DFT (PBEsol) predicts that LaAu in P63/mmc (on the lattice of LaPt) has an electronic DOS in a window of about ±0.2 eV centered on the Fermi energy of 1.231 states/eV per atom and a ⟨vF⟩ of 3.039 10⁵ m/s.
PET-OMat-S+D3(BJ) (machine-learned potential) gives Hf2SnS2Se4 in P3m1 an elastic stiffness coefficient c44 of 13.11 GPa and a Poisson's ratio (Hill) of 0.239.
SevenNet-0+D3(BJ) (machine-learned potential) predicts that CaZn3O4 in Cm has a formation enthalpy of -1.80 eV atom⁻¹.
PBEsol+D3(BJ) predicts that HgAsP in R3m has a calculated E_gap of 0.00 eV.